r2SCAN+rVV10 predicts that O4PbSi (space group I41/amd, tetragonal) has an incompressibility of 173 GPa.

r2SCAN+rVV10 gives LuScSb2 (space group R-3m) a ΔHf of -1.17 eV atom⁻¹.

r2SCAN meta-GGA gives cubic AsBaPt an incompressibility of 77 GPa.

As measured, O2Te (amorphous) has an optical gap of 3.79 eV (UV optical absorption). HSE06 hybrid DFT predicts that γ-O2Te (space group P212121, orthorhombic) has a computed E_gap of 4.25 eV.

r2SCAN+rVV10 predicts that Be3ReO3N2H (space group Pm) has a shear modulus μ of 109 GPa and a modulus of elasticity in tension of 275 GPa.

PBEsol, harmonic gives Ni (space group Pm-3n, cubic) a softest optical mode frequency at q = 0 in GGA-PBEsol (negative if unstable) of 84 1/cm, an ω_max(Γ) (PBEsol, no NAC) of 410 1/cm, a lowest phonon frequency at cell-doubling q-points (PBEsol, negative if imaginary) of -32 1/cm, a PBEsol minimum phonon frequency ω_min (negative if imaginary, otherwise set to 0) of -32 1/cm and a highest phonon frequency calculated with PBEsol of 411 1/cm.

HSE06 hybrid DFT predicts that Cu16Cd8Sn7MoTe24Se7Br (space group Cm) has a computed E_gap of 0.44 eV.

r2SCAN meta-GGA gives Ni2Pd5 (space group I4/mmm) a computed E_gap of 0.00 eV.

HSE06 hybrid DFT predicts that BeP2Si (space group Pna21, orthorhombic) has a computed E_gap of 1.88 eV.

r2SCAN meta-GGA gives the (0 1 0) surface plane of Hf22MgN16O24U (space group P1, triclinic) (remark: may be polar) a γ_surf of 1.33 J/m2.

G₀W₀@r2SCAN (with r2SCAN's spin-orbit coupling added) gives NaTaSe2 (space group P63/mmc) a computed spin-orbit-corrected G0W0 minimum direct gap of 1.61 eV and a lowest direct bandgap relative to the fundamental bandgap (one-shot GW with spin-orbit interaction) of 0.58 eV.

HSE06 hybrid DFT predicts that AlSSi2 (space group R-3m, rhombohedral) has a magnetic moment per atom of 0.00 μB per atom.